MgYAuGa in F-43m, -1% uniaxial strain along [110] by PBEsol -> elastic strain energy 0.644 meV/atom, σ_uniaxial (tensile > 0) -0.959 GPa
PtTe2 in #164, -1.6% biaxial strain in the (0001) plane by SevenNet-0 (machine-learned potential) -> elastic strain energy 1.527 meV/atom, average in-plane stress (tensile positive) -0.224 GPa
GaBP2 in #115, +1% uniaxial strain along [001] by PBEsol -> elastic strain energy 0.892 meV/atom, σ_uniaxial (tensile > 0) 1.898 GPa
ZnTe in F-43m, +1.5% biaxial strain in the (111) plane by LDA -> elastic strain energy 4.185 meV/atom, average in-plane stress (tensile positive) 1.660 GPa
IrKS2 in #160, +3% uniaxial strain along [0001], other dimensions held by PET-OMAD-S+D3(BJ) (machine-learned potential) -> elastic strain energy 5.240 meV/atom, σ_uniaxial (tensile > 0) 2.896 GPa
half-Heusler PdTiGe, +1.5% biaxial strain in the (110) plane, other dimensions held by vdW-DF-C09 -> elastic strain energy 7.242 meV/atom, average in-plane stress (tensile positive) 4.484 GPa
MgHgZn2Se4 in P-4m2, -4.5% biaxial strain in the (001) plane, other dimensions held by PBEsol+D3(BJ) -> elastic strain energy 44.01 meV/atom, average in-plane stress (tensile positive) -7.136 GPa
Sc3InN4 in Cmmm, +4.5% biaxial strain in the (001) plane, other dimensions held by r2SCAN -> elastic strain energy 66.50 meV/atom, average in-plane stress (tensile positive) 18.63 GPa
Al2InN3 in #44, +3.6% biaxial strain in the (001) plane, other dimensions held by r2SCAN -> elastic strain energy 36.05 meV/atom, average in-plane stress (tensile positive) 12.78 GPa
TiSiO4 in #82, +3% biaxial strain in the (001) plane by r2SCAN -> elastic strain energy 9.957 meV/atom, average in-plane stress (tensile positive) 2.655 GPa
LuAgSSe in R-3m, -1.5% biaxial strain in the (11-20) plane by PET-MAD-S 1.6 (machine-learned potential) -> elastic strain energy 1.836 meV/atom, average in-plane stress (tensile positive) -0.879 GPa
A15 Nb3Ge in Pm-3n, +0.75% uniaxial strain along [110] by PBEsol (remark: doubtful) -> elastic strain energy -0.333 meV/atom
periclase (MgO), -1% uniaxial strain along [001] by LDA -> elastic strain energy 0.830 meV/atom, σ_uniaxial (tensile > 0) -2.981 GPa
PdNaCsH2 in #107, +0.75% biaxial strain in the (001) plane by r²SCAN+D3(BJ)-ATM -> elastic strain energy 0.304 meV/atom, average in-plane stress (tensile positive) 0.292 GPa
cubic ZnS, -1% uniaxial strain along [001] by SCAN+rVV10 -> elastic strain energy 0.420 meV/atom, σ_uniaxial (tensile > 0) -0.706 GPa
NiAs-type BaO in P63/mmc, +1% biaxial strain in the (10-10) plane by PBEsol -> elastic strain energy 1.493 meV/atom, average in-plane stress (tensile positive) 1.310 GPa
ordered Sn0.4Ge0.6S0.4Te0.6 in #8, -1% uniaxial strain along [100] by PBEsol -> elastic strain energy 0.357 meV/atom, σ_uniaxial (tensile > 0) -0.457 GPa
ordered ZnS0.4Se0.6 in #44, +2.4% uniaxial strain along [010] by MACE-MPA-0 (machine-learned potential) -> elastic strain energy 2.962 meV/atom, σ_uniaxial (tensile > 0) 1.755 GPa
Au2AgTeSe3I in #8, +1.5% uniaxial strain along [001] by r2SCAN -> elastic strain energy 0.125 meV/atom, σ_uniaxial (tensile > 0) 0.097 GPa
ordered Ga0.5Al0.5P in #160, -0.75% biaxial strain in the (0001) plane by r2SCAN -> elastic strain energy 1.560 meV/atom, average in-plane stress (tensile positive) -1.587 GPa
AlB2PAs2 in #44, +3.6% uniaxial strain along [010], other dimensions held by PBEsol -> elastic strain energy 14.56 meV/atom, σ_uniaxial (tensile > 0) 8.076 GPa
Rb2HfIBr5 in I4mm, +1.5% shear strain between [110] and [001] by vdW-DF3-opt1 -> elastic strain energy 0.258 meV/atom, shear stress σ_s 0.167 GPa
ordered W0.25Mo0.75SeTe in #156, +3.38% shear strain between [1-100] and [11-20] by rVV10 -> elastic strain energy 4.474 meV/atom, shear stress σ_s 1.775 GPa
orthorhombic BeSiN2 in #33, +1.6% biaxial strain in the (001) plane by PBEsol -> elastic strain energy 7.428 meV/atom, average in-plane stress (tensile positive) 8.645 GPa
Sc2O2Se in #164, -3% uniaxial strain along [0001], other dimensions held by MS-PBEl -> elastic strain energy 11.04 meV/atom, σ_uniaxial (tensile > 0) -7.518 GPa
Zr2HfS2Se4 in #156, +1.5% biaxial strain in the (0001) plane, other dimensions held by rVV10 -> elastic strain energy 4.817 meV/atom, average in-plane stress (tensile positive) 1.999 GPa
ordered Ga0.5Al0.5N in #166, +2.25% uniaxial strain along [0001] by PBEsol -> elastic strain energy 7.534 meV/atom, σ_uniaxial (tensile > 0) 12.60 GPa
Pd2ZrO6 in #162, +1% uniaxial strain along [1-100], other dimensions held by SevenNet-l3i5 (machine-learned potential) -> elastic strain energy 1.132 meV/atom, σ_uniaxial (tensile > 0) 3.050 GPa
ordered Zn0.5Cd0.5At2 in #17, +5.4% shear strain between [010] and [001] by PBEsol -> elastic strain energy 3.431 meV/atom, shear stress σ_s 0.500 GPa
CdZn3Se4 in P-4m2, +1.5% biaxial strain in the (110) plane, other dimensions held by r2SCAN -> elastic strain energy 4.411 meV/atom, average in-plane stress (tensile positive) 1.885 GPa
HgTl2SiSe4 in #121, +3.6% shear strain between [110] and [001] by AM05 -> elastic strain energy 0.758 meV/atom, shear stress σ_s 0.249 GPa
orthorhombic GaLaO3 in #62, +4.5% shear strain between [001] and [010] by r²SCAN+D4 -> elastic strain energy 7.876 meV/atom, shear stress σ_s 4.766 GPa